hybrid DFT (HSE06) predicts that monoclinic Np2PbLiO8 (C2/m) has a largest sphere-integrated Np moment magnitude of 0.94 μ_B and a largest sphere-integrated Pb moment magnitude of 0.14 μ_B.
r²SCAN+rVV10 gives orthorhombic Nb4InTe8 (Imm2) a band gap pressure coefficient of -21.4 meV/GPa, a calculated band gap volume deformation potential of 1.28 eV, a calculated V(∂Eg^dir/∂V) of 1.13 eV, a normalized volume derivative of the magnetic moment, (V/M)(dM/dV) of 3.98 and an incompressibility K of 59.5 GPa.
DFT (r2SCAN) gives ZrPtAl5 (P4/mmm) a small-sphere absorption in water over the 400–700 nm range of 15 μm²/μm³ and a small-sphere absorption in water over the 700–1350 nm range of 6.0 μm²/μm³.
DFT (r2SCAN) gives hexagonal Zn6TiZr2 (P6/mmm) a normalized volume derivative of the magnetic moment, (V/M)(dM/dV) of 3.36 and an incompressibility K of 109 GPa.